{"formula": "GeSi2O6", "sg": "C222, orthorhombic", "case": "-1% uniaxial strain parallel to [100]", "xc": "DFT-PBE", "strain energy [meV atom⁻¹]": 0.582, "uniaxial stress (tension positive) [GPa]": -1.138}
{"formula": "cubic CsPbBr3", "case": "ε = +3% along [110], all other strain components zero", "xc": "PBE+D3(BJ)", "strain energy [meV atom⁻¹]": 3.632, "uniaxial stress (tension positive) [GPa]": 0.897}
{"formula": "HfZrS4", "case": "atomically thin sheet, ε = +3.6% along the shortest lattice translation, zero transverse strain", "xc": "DFT-PBE", "strain energy [meV atom⁻¹]": 11.39, "2D uniaxial stress σ (positive in tension) [N/m]": 2.529}
{"formula": "Sc4AlGaN6", "sg": "P4/nmm, tetragonal", "case": "+1.5% (100) biaxial strain, out-of-plane dimension fixed", "xc": "DFT-PBEsol", "strain energy [meV atom⁻¹]": 7.467, "mean in-plane stress σ_∥ (positive = tensile) [GPa]": 7.579}
{"formula": "HgZnO2", "sg": "Cmmm, orthorhombic", "case": "+1.2% uniaxial strain parallel to [100]", "xc": "DFT (LDA)", "strain energy [meV atom⁻¹]": 0.361, "uniaxial stress (tension positive) [GPa]": 0.783}
{"formula": "FeCoNi2", "sg": "Pmm2, orthorhombic", "case": "-0.5% uniaxial strain parallel to [001]", "xc": "MEAM (force field)", "strain energy [meV atom⁻¹]": 0.171, "uniaxial stress (tension positive) [GPa]": -0.975}
{"formula": "Ta2O5", "sg": "Cmmm, orthorhombic", "case": "+3% uniaxial strain parallel to [001]", "xc": "DFT-PBE", "remark": "doubtful", "strain energy [meV atom⁻¹]": 24.25}
{"formula": "W2MoSi6", "sg": "C222, orthorhombic", "case": "sheared by +6.75% between the [100] and [001] axes", "xc": "DFT-PBE", "strain energy [meV atom⁻¹]": 27.17, "tangential stress [GPa]": 9.462}